Calculated properties

1. fluorinated monoclinic ZrO2(-111) surface at a F coverage of 18.0 nm⁻², reaction Zr* + 4 F* + CH4(g) → Zr vacancy + ZrF3(CH3)(g) + HF(g) at a top Zr atom (originally bonded to 6 F; already out on the surface, 6.4 Å from its lattice site), rebuilt surface structure, A_cell = 1.33 nm²: r2SCAN+rVV10 (remark: this method missed its lab check on which materials etch; the surface has many rebuilt forms, and lower ones may exist; the surface is metastable, as it has a lower form) overall reaction energy per removed atom 4.92 eV
2. GaF3(01-12) surface with one added formula unit of GaF3, reaction Ga* + 3 F* + 2 Zn(C2H5)2(g) → GaF(C2H5)2(g) + 2 ZnF(C2H5)(g) at the added Ga atom (originally bonded to 6 F), A = 2.01 nm² per surface cell: HSE06-D3(BJ)//r2SCAN+rVV10 (remark: r2SCAN+rVV10 missed its lab check on which materials etch) overall reaction energy per removed atom 1.61 eV
3. SnF4 bulk (I4/mmm), etch reaction SnF4(s) + 3 Hacnac(g) → SnF(acnac)3(g) + 3 HF(g) (acnac = 4-iminopent-2-en-2-olate): RPBE//r2SCAN+rVV10 (remark: only r2SCAN+rVV10 has a lab check's verdict) overall reaction energy per removed atom 1.24 eV
4. fluorinated (110) surface of rutile SnO2 bearing 9.3 F atoms per nm², reaction Sn* + 4 F* + 4 CH3OH(g) → Sn vacancy + Sn(OCH3)4(g) + 4 HF(g) at a top Sn atom (originally bonded to 5 O and 1 F), A = 1.29 nm² per surface cell: rev-vdW-DF2//r2SCAN+rVV10 (remark: r2SCAN+rVV10 missed its lab check on which materials etch; sensitive to the slab's thickness) overall reaction energy per removed atom 5.80 eV